Computed values

## cleavage of adsorbed SiCl4 into adsorbed SiCl3 and one Cl adatom on the Si-terminated (021) face of TiSi2 in the C49 structure (lattice constants ordered a < c < b)
harmonic transition-state theory on RPBE//rev-vdW-DF2 results
remark: DFT didn't follow the whole path; the reactant is unbound in this method, so this means little
log10(k_1/s⁻¹), forward step, T = 200 °C: 1.8
log10(k_1/s⁻¹), forward step, T = 300 °C: 3.6
log10(k_1/s⁻¹), forward step, T = 400 °C: 4.9